GeNb2O7 (space group P2/c, No. 13) | r²SCAN | computed lowest direct bandgap: 3.42 eV
CdCs4P2 (space group R-3m, No. 166) | HSE06 | computed lowest direct bandgap: 1.73 eV